strontium iron selenide (SrFe2Se4) [No. 87], ε_biax = +0.8% in the (001) plane; PBEsol+DMFT; maximum long-time d-shell magnetic moment in the paramagnetic phase: 1.061 Bohr magnetons; largest instantaneous d-shell magnetic moment: 2.079 Bohr magnetons; quasiparticle mass renormalization: 2.280
intermetallic TiCo5 [No. 8], ε_biax = -0.75% in the (010) plane; PBEsol+DMFT; maximum long-time d-shell magnetic moment in the paramagnetic phase: 0.489 Bohr magnetons; largest instantaneous d-shell magnetic moment: 1.625 Bohr magnetons; quasiparticle mass renormalization: 1.749
intermetallic TaMoCo5Pt [No. 5]; PBEsol+DMFT; maximum long-time d-shell magnetic moment in the paramagnetic phase: 0.322 Bohr magnetons; largest instantaneous d-shell magnetic moment: 1.775 Bohr magnetons; quasiparticle mass renormalization: 1.546
NiMn2PdPt2Fe2 [No. 12]; PBEsol+DMFT; maximum long-time d-shell magnetic moment in the paramagnetic phase: 3.824 Bohr magnetons; largest instantaneous d-shell magnetic moment: 3.938 Bohr magnetons
calcium vanadium oxide (CaV2O6) [No. 12], ε_biax = +1.2% in the (001) plane; PBEsol+DMFT; maximum long-time d-shell magnetic moment in the paramagnetic phase: 0.018 Bohr magnetons; largest instantaneous d-shell magnetic moment: 1.464 Bohr magnetons
vanadium sulfide (VS3) [No. 2], +4.5% [100]/[010] shear strain; PBEsol+DMFT; maximum long-time d-shell magnetic moment in the paramagnetic phase: 1.012 Bohr magnetons; largest instantaneous d-shell magnetic moment: 1.927 Bohr magnetons; quasiparticle mass renormalization: 3.335
karelianite (V2O3), ε_biax = +1% in the (11-20) plane; PBEsol+DMFT; maximum long-time d-shell magnetic moment in the paramagnetic phase: 1.610 Bohr magnetons; largest instantaneous d-shell magnetic moment: 2.056 Bohr magnetons; quasiparticle mass renormalization: 4.779
hafnium vanadium oxide (HfV3O6) [No. 148], ε_biax = -2.4% in the (0001) plane; PBEsol+DMFT; maximum long-time d-shell magnetic moment in the paramagnetic phase: 0.000 Bohr magnetons; largest instantaneous d-shell magnetic moment: 1.617 Bohr magnetons
CaCu2ZnO4 [Pmmm]; PBEsol+DMFT; maximum long-time d-shell magnetic moment in the paramagnetic phase: 0.866 Bohr magnetons; largest instantaneous d-shell magnetic moment: 0.949 Bohr magnetons
W5Nb [P4/mmm]; PBEsol+DMFT; maximum long-time d-shell magnetic moment in the paramagnetic phase: 0.035 Bohr magnetons; largest instantaneous d-shell magnetic moment: 1.702 Bohr magnetons; quasiparticle mass renormalization: 1.014
titanium silicide (Ti3Si) [No. 225]; PBEsol+DMFT; maximum long-time d-shell magnetic moment in the paramagnetic phase: 0.723 Bohr magnetons; largest instantaneous d-shell magnetic moment: 1.746 Bohr magnetons; quasiparticle mass renormalization: 1.539
scandium manganese boride (ScMn2B6) [No. 71]; PBEsol+DMFT; maximum long-time d-shell magnetic moment in the paramagnetic phase: 0.554 Bohr magnetons; largest instantaneous d-shell magnetic moment: 1.944 Bohr magnetons; quasiparticle mass renormalization: 1.648
intermetallic Ti2CoAu [No. 123]; PBEsol+DMFT; maximum long-time d-shell magnetic moment in the paramagnetic phase: 0.499 Bohr magnetons; largest instantaneous d-shell magnetic moment: 1.658 Bohr magnetons; quasiparticle mass renormalization: 1.475
intermetallic Mn3NiAl4 [No. 12]; PBEsol+DMFT; maximum long-time d-shell magnetic moment in the paramagnetic phase: 2.413 Bohr magnetons; largest instantaneous d-shell magnetic moment: 2.877 Bohr magnetons
intermetallic Ru9Al [No. 187], at the lattice parameters of Ru9Co; PBEsol+DMFT; maximum long-time d-shell magnetic moment in the paramagnetic phase: 0.103 Bohr magnetons; largest instantaneous d-shell magnetic moment: 1.577 Bohr magnetons; quasiparticle mass renormalization: 1.172
titanium chromium carbide (Ti2Cr2C3) [No. 166]; PBEsol+DMFT; maximum long-time d-shell magnetic moment in the paramagnetic phase: 0.351 Bohr magnetons; largest instantaneous d-shell magnetic moment: 1.932 Bohr magnetons; quasiparticle mass renormalization: 1.262
γ-Ni2SiO4, ε_biax = +1% in the (001) plane; PBEsol+DMFT; maximum long-time d-shell magnetic moment in the paramagnetic phase: 1.879 Bohr magnetons; largest instantaneous d-shell magnetic moment: 1.911 Bohr magnetons
Tl-2212 (Tl2Cu2CaBa2O8); PBEsol+DMFT; maximum long-time d-shell magnetic moment in the paramagnetic phase: 0.128 Bohr magnetons; largest instantaneous d-shell magnetic moment: 0.726 Bohr magnetons; quasiparticle mass renormalization: 1.424
iron cobalt silicide (FeCo3Si2) [No. 12], C2/m chemical order, 41% hetero-pairs; PBEsol+DMFT; maximum long-time d-shell magnetic moment in the paramagnetic phase: 0.758 Bohr magnetons; largest instantaneous d-shell magnetic moment: 1.728 Bohr magnetons; quasiparticle mass renormalization: 1.868
Fe5Pt4Ni4 [I4/m], at 8 GPa; PBEsol+DMFT; maximum long-time d-shell magnetic moment in the paramagnetic phase: 2.223 Bohr magnetons; largest instantaneous d-shell magnetic moment: 2.593 Bohr magnetons
CrAs2 [Pnnm]; PBEsol+DMFT (remark: not the ground state); maximum long-time d-shell magnetic moment in the paramagnetic phase: 2.834 Bohr magnetons; largest instantaneous d-shell magnetic moment: 3.165 Bohr magnetons
calcium niobium nitride (Ca2NbN3) [No. 15], ε_biax = -1% in the (010) plane; PBEsol+DMFT; maximum long-time d-shell magnetic moment in the paramagnetic phase: 0.000 Bohr magnetons; largest instantaneous d-shell magnetic moment: 1.578 Bohr magnetons
titanium telluride (Ti7Te) [No. 225]; PBEsol+DMFT; maximum long-time d-shell magnetic moment in the paramagnetic phase: 0.352 Bohr magnetons; largest instantaneous d-shell magnetic moment: 1.700 Bohr magnetons; quasiparticle mass renormalization: 1.247
intermetallic Fe3CoNi8 [No. 65], ε_biax = +1% in the (001) plane; PBEsol+DMFT; maximum long-time d-shell magnetic moment in the paramagnetic phase: 2.473 Bohr magnetons; largest instantaneous d-shell magnetic moment: 2.713 Bohr magnetons